First-principles data

We ran ωB97M-V//ωB97X-D3(BJ) on the gas-phase ligand exchange Ga(CH3)3 + GeH4 → GaH(CH3)2 + GeH3CH3 (remark: not checked against measurements) and found that its reaction enthalpy ΔH_r (298 K) is 4.7 kJ mol⁻¹, its Gibbs free energy change for the reaction at 100 °C and 1 bar is -0.4 kJ mol⁻¹, its Gibbs free energy change for the reaction at 200 °C and 1 bar is -2.2 kJ mol⁻¹, its Gibbs free energy change for the reaction at 300 °C and 1 bar is -4.1 kJ mol⁻¹ and its Gibbs free energy change for the reaction at 400 °C and 1 bar is -6.1 kJ mol⁻¹. We ran HISS on an O vacancy in the near-interface region of SiO₂ on polar-face 4H-SiC (3.1 Å into the amorphous SiO2 from interface 1, the Si face, (0001), of 4H-SiC against SiO2, total charge 0, reaction: Si-Si + a free H atom → Si• + H-Si, or a bridge of H) (remark: one path at one site in one model; the reactants have a lower arrangement; not checked against measurements) and found that its initial-state energy vs. neutral site plus a gas-phase H atom is 0.35 eV. When the protolytic elimination of H₂ from RuH₂(PF₃)₄ + HCl to form RuHCl(PF₃)₄ in the gas phase is calculated with ωB97M-V//ωB97X-D3(BJ) (ωB97X-V for some structures) (remark: this method missed its lab check on activation energies), the 298 K activation enthalpy for the singlet channel measured from the separated-reactant asymptote is 173.5 kJ mol⁻¹. When Cr_Sb in BiSbTe₃ (P2/m, No. 10) (an ordered alloy) is calculated with HSE, the Cr–Te nearest-neighbour bond length for charge 0 is 2.81 Å, the Cr off-site displacement, q = 0 is 0.25 Å, the Cr–Te nearest-neighbour bond length for charge -1 is 2.84 Å and the Cr off-site displacement, q = -1 is 0.17 Å. When a substitutional In impurity at a lattice site 2.5 Å beneath the (111) surface of Mo is calculated with BEEF-vdW on rescaled rev-vdW-DF2 geometries (remark: the same calculation in rev-vdW-DF2 missed its lab check on pure metals), the substitutional impurity formation energy (μ_In set by gaseous InH₃ minus 3/2 H₂, μ_Mo by bulk solid Mo) is -0.37 eV and the energy change on moving the impurity to this site from an equivalent site 5.2 Å below the surface is 0.13 eV. When F-43m 3C-SiC with Be impurities filling 3.12% of the C sites (N_Be = 1.5×10²¹ cm⁻³) (periodic array of neutral dopants, at the undoped r2SCAN lattice, site symmetry -42m, no spin-orbit coupling) is calculated with TASK on r²SCAN geometries (remark: not checked against measurements; another form is close in energy, and other methods may prefer it; the valence band edge is ill-defined), the ΔE on doping, lowest split VBM level (majority spin) is -0.336 eV, the spectral weight of the lowest majority-spin VBM-derived level is 61 %, the ΔE_VBM (doped − undoped, 2nd-lowest sublevel, maj. spin) is 0.755 eV, the share of the valence-band-edge spectral weight in its second-lowest split component (majority spin) is 13 %, the change in energy on doping of the third-lowest level split from the valence band edge, majority spin is 0.834 eV and the spectral weight of the third-lowest level into which the valence band edge splits, majority spin is 24 %. When the ligand transfer F* + CH3COOH → CH3COO* + HF, which hands CH3COO to a top Zr atom (originally bonded to 6 F) on beta-ZrF₄ (100) (1.54 nm² cell) is calculated with rev-vdW-DF2//r²SCAN+rVV10 (remark: not checked against measurements), the adsorption energy before reaction (negative if bound) is -1.48 eV, the energy of the adsorbed product state with respect to the separated reactants is -0.49 eV and the energy of reaction from isolated reactants to desorbed products, with the surface in its most stable structure found is -0.52 eV. When the etch step (*N)SiF3 + HF(g) + H2O(g) → *NH + H2O(g) + SiF4(g) (HF breaking the last Si-N back bond, with H2O as the proton's relay; once the site has reacted with 2 HF) on amorphous Si3N4 with 4.3 F and 4.3 NH per nm² (at the Si that starts bonded to F at 1.57, F at 1.57, F at 1.58 and N at 1.68 Å, whose 1.68 Å bond breaks, 1.16 nm² cell) is calculated with r²SCAN+rVV10 (remark: one patch of a glass that a learned potential made; one site of one small amorphous model; the reference surface relaxed to a lower form; the surface is metastable, as it has a lower form), the HOMO level of the slab before the etch step (E_vac = 0) is -6.39 eV and the LUMO level of the slab before the etch step (E_vac = 0) is -2.17 eV. We ran harmonic transition-state theory on optB88-vdW//rev-vdW-DF2 on Al(C₂H₅)₃* ⟶ Al(C₂H₅)₂* + C₂H₅* on Al/Rh-terminated RhAl(110) with a CH₂CHCH₂ areal density of 3.0 per nm² (1.01 nm² cell) (remark: the same calculation in rev-vdW-DF2 missed its lab check on clean surfaces' barriers; the barrier may be too high, as the path starts above the reactants' lowest state; no saddle was found on the path; may be too fast, as any rise to the separated fragments isn't counted) and found that its log10 γ (reaction probability per gas-phase collision with the surface, no blocking by the layer, 300 °C) is -2.0. We ran r²SCAN on B on Mg's site next to F on O's site in MgO (Fm-3m) (charge -1, C1 but nearly Cs symmetry, atom: the defect's F, with 4 Mg as neighbours) and found that its largest eigenvalue of the on-site force-constant matrix (all other atoms held fixed) is 15.6 eV/Å², its self-force constant along the middle principal axis with the rest of the lattice frozen is 10.4 eV/Å² and its on-site force constant along the softest direction (all other atoms fixed) is 4.13 eV/Å². When an O atom (bonded to 2 In and 1 Ga; 3.96 Å from the defect) at an O vacancy (charge 0; the missing O was bonded to 1 In, 2 Ga and 1 Zn; nearest metals Ga at 1.8 Å, In at 1.8 Å, Zn at 2.5 Å, Ga at 2.5 Å and Ga at 3.5 Å) in In-Ga-Zn oxide (amorphous, 3:2:1 metal atomic ratio) is calculated with HSE06 on r²SCAN geometries (remark: such values missed their lab check; a learned potential made the glass), the ¹⁷O quadrupole coupling C_Q (eQV_zz/h) is 2.03 MHz. When Ca migration by the vacancy mechanism in MoP (P-6m2) (on Mo's site, paired with a vacancy of Mo) is calculated with r²SCAN (remark: a structure wasn't relaxed in its final electronic state), the QTAIM (Bader) net atomic charge of Ca at the saddle point is 1.24 e, the magnetic moment of Ca at the transition state is 0.01 μ_B, the saddle-point relaxation volume is 15.7 Å³, the closest Ca-P contact in the saddle-point configuration is 2.59 Å and the closest Ca-Mo contact in the saddle-point configuration is 3.17 Å. We ran transition-state theory on RPBE with PBEsol's prefactor on Fe/Ru(0001) (single adatom, B step, triangular microfacet) (remark: the same calculation in r2SCAN+rVV10 missed its lab check on barriers; the prefactor is assumed, and may be tenfold off) and found that its exchange rate per path for step descent at 25 °C is 0.26 s⁻¹, its exchange rate per path for step descent at 100 °C is 110 s⁻¹, its exchange rate per path for step descent at 250 °C is 110000 s⁻¹ and its exchange rate per path for step descent at 400 °C is 4.9e+06 s⁻¹. When gaseous Ti(CH2Ph)Cl3⁺ (doublet, cation of: (benzyl)trichlorotitanium) is calculated with ωB97X-D3(BJ), the ZPE correction is 3.343 eV. We ran r²SCAN on S at the Σ5 symmetric tilt GB in bcc W with boundary plane (310) and tilt axis [001] (interstitial, 3.15 solute atoms per nm²) (remark: the solute changed the boundary's structure) and found that its shortest S-W contact is 2.41 Å, its Bader charge of the S solute is -1.46 e and its normal expansion relative to the clean grain boundary is 0.23 Å. We ran ωB97M-V/SMD//B3LYP-D4 with no outer waters on the [Hf(C₇H₄O₃)(OH)₂(H₂O)₃] species in an aqueous medium (distorted capped trigonal prismatic, singlet, ligand bound by 1 carboxyl O and 1 phenolic O; ligand, in any protonation state: salicylate) and found that its Wiberg bond order from Hf to the ligand's phenolic O is 0.59, its Hf–O(carboxyl) Wiberg bond index is 0.55, its smallest Hf–O(hydroxide) Wiberg bond index (WBI) is 0.73, its highest WBI among the Hf–OH bonds is 0.82, its lowest Wiberg index between hafnium and an aqua ligand is 0.29 and its largest Wiberg index between hafnium and any aqua ligand is 0.32.